When the Co_Zr defect in monoclinic ZrO2 (P21/c) (charge -2, spin 3/2, about C1 symmetry, nucleus: O with 2 Zr at 1.99 to 2.07 Å and 1 Co at 2.10 Å, 2.1 Å from the atom with the most spin) is calculated with DD-PBE0 on HSE06 geometries, the ¹⁷O Fermi contact term is -12.8 MHz, the uniaxial hyperfine constant b of the oxygen-17 nucleus (A∥ = a + 2b) is -2.33 MHz, the nuclear quadrupole coupling constant of ¹⁷O is -1.38 MHz and the atomic spin population (Voronoi partitioning) is 0.031 electrons.
We ran DFT-HSE06 on a nearest-neighbor Sr_Hf–Ta_Hf pair in monoclinic HfO2 (P21/c) (charge -2, spin 1/2, about C1 symmetry, nucleus: O with 1 Hf at 1.98 Å, 1 Ta at 2.00 Å and 1 Sr at 2.43 Å, 2.0 Å from the atom with the most spin) and found that its ¹⁷O Fermi contact term is 5.58 MHz, its uniaxial hyperfine constant b of the oxygen-17 nucleus (A∥ = a + 2b) is -3.79 MHz, its atomic spin population (Voronoi partitioning) is 0.041 electrons, its integrated s spin density inside the atomic PAW sphere is -0.001 electrons and its p-orbital spin population in the atom's PAW sphere is 0.002 electrons.
When the Pd_Ga defect in monoclinic Ga2O3 (charge -1, spin 1, on the Ga site with 6 O at a mean 2.00 Å, about Cs symmetry, nucleus: O with 2 Ga at 1.79 Å and 1 Pd at 2.12 Å, 2.12 Å from the atom with the most spin) is calculated with r²SCAN on HSE06 geometries (remark: in a test radical the isotropic part was over 25% off the all-electron value), the ¹⁷O Fermi contact term is -49.8 MHz and the uniaxial hyperfine constant b of the oxygen-17 nucleus (A∥ = a + 2b) is -6.14 MHz.
We ran DD-PBE0 on HSE06 geometries on a nearest-neighbor N_O–Si_La pair in hexagonal La2O3 (charge -1, spin 1/2, on the O site with 4 La at a mean 2.39 Å, about C1 symmetry, nucleus: O with 4 La at 2.32 to 2.42 Å, 4.61 Å from the atom with the most spin) (remark: this charge is never the stable one; the cell is far too small for this state) and found that its ¹⁷O Fermi contact term is -2.29 MHz, its uniaxial hyperfine constant b of the oxygen-17 nucleus (A∥ = a + 2b) is -4.13 MHz, its nuclear quadrupole coupling constant of ¹⁷O is 0.92 MHz and its atomic spin population (Voronoi partitioning) is 0.079 electrons.
When a nearest-neighbor Y_Al–Y_Al pair in sapphire (Al2O3) (charge -1, spin 1/2, about C1 symmetry, nucleus: O with 4 Al at 1.91 to 2.06 Å, 3.05 Å from the atom with the most spin) is calculated with r²SCAN on HSE06 geometries (remark: in a test radical the isotropic part was over 25% off the all-electron value), the ¹⁷O Fermi contact term is -20.6 MHz and the uniaxial hyperfine constant b of the oxygen-17 nucleus (A∥ = a + 2b) is -0.88 MHz.
When a nearest-neighbor Al_Zr–Ti_Hf pair in ordered Hf0.5Zr0.5O2 (Pc) (polar orthorhombic phase, Hf and Zr in alternate (001) planes, charge 0, spin 1/2, about C1 symmetry, nucleus: O with 1 Ti at 1.96 Å and 2 Zr at 2.03 to 2.28 Å, 2.7 Å from the atom with the most spin) is calculated with DFT-HSE06 (remark: a lower, rearranged state exists), the ¹⁷O Fermi contact term is -7.55 MHz, the uniaxial hyperfine constant b of the oxygen-17 nucleus (A∥ = a + 2b) is -7.40 MHz, the nuclear quadrupole coupling constant of ¹⁷O is 2.03 MHz, the EFG asymmetry (V_xx − V_yy)/V_zz is 0.59, the atomic spin population (Voronoi partitioning) is 0.041 electrons and the integrated s spin density inside the atomic PAW sphere is 0.001 electrons.
We ran r²SCAN on HSE06 geometries on a nearest-neighbor F_O–La_Hf pair in hafnon (HfSiO4) (charge -1, spin 1/2, about Cs symmetry, nucleus: O with 1 Si at 1.64 Å and 2 Hf at 2.12 to 2.17 Å, 2.88 Å from the atom with the most spin) (remark: this charge is never the stable one; in a test radical the isotropic part was over 25% off the all-electron value) and found that its ¹⁷O Fermi contact term is -68.3 MHz and its uniaxial hyperfine constant b of the oxygen-17 nucleus (A∥ = a + 2b) is -7.80 MHz.
We ran r²SCAN on HSE06 geometries on Sc on Mg's site next to Sc on Mg's site in MgO (Fm-3m) (charge 0, spin 1, about D2h symmetry, nucleus: O with 5 Mg at 2.06 to 2.13 Å and 1 Sc at 2.17 Å, 2.17 Å from the atom with the most spin, mean of 4 alike) (remark: in a test radical the isotropic part was over 25% off the all-electron value) and found that its ¹⁷O Fermi contact term is -4.63 MHz and its uniaxial hyperfine constant b of the oxygen-17 nucleus (A∥ = a + 2b) is -1.55 MHz.
When interstitial H next to interstitial H in ZrSiO4 (I41/amd) (charge +1, spin 1/2, about C1 symmetry, nucleus: O with 1 H at 0.99 Å, 1 Si at 1.69 Å and 2 Zr at 2.30 to 2.59 Å, 2.3 Å from the atom with the most spin) is calculated with DD-PBE0 on HSE06 geometries (remark: this charge is never the stable one), the ¹⁷O Fermi contact term is 6.21 MHz, the uniaxial hyperfine constant b of the oxygen-17 nucleus (A∥ = a + 2b) is -1.06 MHz, the nuclear quadrupole coupling constant of ¹⁷O is -5.75 MHz and the atomic spin population (Voronoi partitioning) is 0.031 electrons.